Simulation summary

We ran DFT (r2SCAN) on the 24 In atoms in low-density a-InGaZnO4 model with ρ = 4.75 g·cm⁻³ (defect-free quenched configuration #7) (remark: not checked against measurements; a learned potential made the glass) and found that its mean initial-state In 1s binding-energy shift (of the 17 bonded to 5 O, relative to the mean of all) is -0.04 eV and its mean initial-state In 1s binding-energy shift (of the 5 bonded to 6 O, relative to the mean of all) is -0.01 eV.
When *SiH2Br2 → *SiHBr2 + *H over Mo(111) is calculated with rev-vdW-DF2 (remark: not checked against measurements), the reaction energy (each species adsorbed separately) is -2.28 eV.
When the gas-phase EI fragmentation pathway MoOClI + e⁻ → MoOI + Cl⁺ + 2e⁻ is calculated with B2GP-PLYP-D3(BJ)//ωB97X-D3(BJ) (remark: not checked against measurements), the thermochemical threshold energy at 0 K is 17.39 eV.
We ran ωB97X-D3(BJ) on the gas-phase silylation InCl3 + SiH4 → In(SiH3)Cl2 + HCl and found that its In-Si distance (new bond in the first product) is 2.52 Å, its In-Si Mayer bond order (new bond in the first product) is 0.94, its Hirshfeld charge on the In in the first product is 0.52 e, its H-Cl distance (new bond in the second product) is 1.28 Å and its H-Cl Mayer bond order (new bond in the second product) is 0.99.
When rhombohedral Ta6Zn7 [R-3m] (relaxed using the r2SCAN functional) is calculated with DFT (r2SCAN), the mean Fermi velocity is 3.59 ×10⁵ m/s.
We ran DLPNO-CCSD(T)/CBS//B3LYP-D4 plus ωB97M-V/SMD solvation with no outer waters on the aqueous equilibrium [HfCl3(H2O)5]⁺ + Cl⁻ ⇌ [HfCl4(H2O)2] + 3 H2O (remark: the same calculation in ωB97M-V/SMD missed its lab check; the method's mean absolute error on like measurements is 9.5 log units) and found that its log10 of the binding constant at 25 °C is 15.2.
When N incorporated in place of trivalent Si (bonded to three C) near the interface between SiO2 and basal-plane 4H-SiC (at a depth of 0.8 Å in 4H-SiC, measured from interface 1 between its Si face (0001) and SiO2) is calculated with hybrid DFT (HSE06) (remark: one site in one model; not checked against measurements), the passivation reaction energy (negative if exothermic) exchanging atoms with N2 molecules and Si (Fermi level at mid-gap of 4H-SiC) is 3.11 eV.
We ran ωB97M-V//ωB97X-D3(BJ) on the gas-phase dissociative electron attachment e⁻ + ZnCl(StBu) → Zn(StBu) + Cl⁻ (remark: not checked against measurements) and found that its thermochemical threshold energy at 0 K is 0.95 eV.
When the fourth intermediate in the aqueous cleavage of the Si-N bond of Si(NH2)2(OH)-NHSiH3 (a cluster model of silicon nitride) by water (helped by H2SO4) (3 further explicit waters, etchant at 1 mol/L, its parts already together, associative path; at this point: adduct) is calculated with B3LYP-D4/C-PCM, the Si-N distance (bond to the leaving group) is 1.957 Å.
We ran transition-state theory on HSE06-D3(BJ)//r2SCAN+rVV10 on the reaction C2F3O2* + H2 → CF3COOH + H* at a full inhibitor layer of CF3COOH (bound by CF3COOH + OH* → C2O2F3* + H2O; 3.6 per nm²) on a-Al2O3 slab with 7.2 surface OH per nm² (10 Pa gas pressure, 1.11 nm² cell) (remark: r2SCAN+rVV10 missed its lab check on layers' densities and losses; one patch of a glass that a learned potential made; the loss may only thin the layer; the slab has a lower form) and found that its log10 of the net rate per site in s⁻¹, ignoring competing reactions (150 °C) is -19.9, its log10 of the net rate per site in s⁻¹, ignoring competing reactions (250 °C) is -15.6, its log10 of the net rate per site in s⁻¹, ignoring competing reactions (350 °C) is -12.7 and its log10 of the net rate per site in s⁻¹, ignoring competing reactions (450 °C) is -10.5.
When the reaction SiH* → H* + Si* on Ru/Si-terminated CsCl-type RuSi(110) is calculated with harmonic transition-state theory on r2SCAN+rVV10//rev-vdW-DF2 (remark: the same calculation in rev-vdW-DF2 missed its lab check on barriers), the log10 of the forward rate constant in s⁻¹ (200 °C) is 8.0, the log10 of the forward rate constant in s⁻¹ (300 °C) is 9.0, the log10 of the forward rate constant in s⁻¹ (400 °C) is 9.7 and the log10 of the backward rate constant in s⁻¹ (300 °C, per site at unit coverages) is 10.8.
We ran DFT (LDA) on a rutile TiO2/ZrO2 (100) superlattice (3 and 1 cation planes in turn, stress-free, space group P2, the ideal rutile cell's axes, single domain at 0 K and fixed strain) (remark: the same calculation in r2SCAN+rVV10 missed its lab check; the cell is polar, so this may be a frozen ferroelectric's response; undoped rutile TiO2 comes out much too soft) and found that its mean static permittivity is 103, its static permittivity normal to the layers is 77.2, its static permittivity along a is 77.2, its static permittivity along b is 88.5 and its static permittivity along c is 143.
We ran B3LYP-D4/C-PCM on the third transition state in the aqueous cleavage of the Si-Cl bond of SiCl2(OH)-Cl by water (helped by HF) (3 further explicit waters, etchant at 1 mol/L, associative path; at this point: Si-Cl breaks and H transfer) and found that its Si-Cl distance (bond to the leaving group) is 2.541 Å and its magnitude of the imaginary frequency is 91 cm-1.
When the reaction NMe2* → MeN=CH2* + H* (ligand's decomposition on a metal; following HNMe2 → NMe2* + H) on Ru(0001) clean surface (1.01 nm² supercell) is calculated with RPBE//r2SCAN+rVV10 (remark: not checked against measurements), the reaction energy is -0.23 eV.
When gaseous W(PF3)5 is calculated with PBE0-D3(BJ), the dipole moment is 2.03 D, the HOMO energy is -7.56 eV, the computed HOMO-LUMO gap is 3.88 eV, the zero-point energy is 142.0 kJ/mol, the standard entropy at 298 K is 729 J/(mol K) and the harmonic wavenumber of the strongest infrared band is 919 cm-1.
We ran detailed balance with unit sticking on rev-vdW-DF2 on c-CH(CH2CH3)CH2CH2CH2CH2/Co(0001) (remark: this method missed its lab check on binding energies) and found that its log10 of the desorption rate constant in s⁻¹ (200 °C) is 9.2, its log10 of the desorption rate constant in s⁻¹ (300 °C) is 10.4 and its log10 of the desorption rate constant in s⁻¹ (400 °C) is 11.3.